A freestanding 0.39 nm (100) film of Ir (iridium) (Fm-3m) (2 atomic layers, 300 K, current along [001]) was studied in DFT-r2SCAN (remark: not checked against measurements; the relaxation wasn't fully converged; magnetic here, unlike the bulk, perhaps spuriously; functionals differ widely on its moments), where its conductance per unit width in the ballistic limit (Fermi energy shifted by -0.2 eV) equals 10.6 G₀/nm, its conductance per unit width in the ballistic limit (Fermi energy shifted by -0.1 eV) equals 10.8 G₀/nm, its conductance per unit width in the ballistic limit (Fermi energy shifted by +0.1 eV) equals 10.1 G₀/nm and its conductance per unit width in the ballistic limit (Fermi energy shifted by +0.2 eV) equals 9.67 G₀/nm.
A freestanding 1.05 nm (110) film of RuAl (ruthenium monoaluminide) (Pm-3m) (5 atomic layers, with 7.9 F atoms/nm² adsorbed in an ordered layer on the top face, 300 K, current along [1-10]) was studied in PBEsol on rescaled r²SCAN geometries (remark: not checked against measurements; functionals differ widely on its moments), where its conductance per unit width in the ballistic limit (Fermi energy shifted by -0.2 eV) equals 11.8 G₀/nm, its conductance per unit width in the ballistic limit (Fermi energy shifted by -0.1 eV) equals 11.7 G₀/nm, its conductance per unit width in the ballistic limit (Fermi energy shifted by +0.1 eV) equals 8.49 G₀/nm and its conductance per unit width in the ballistic limit (Fermi energy shifted by +0.2 eV) equals 7.68 G₀/nm.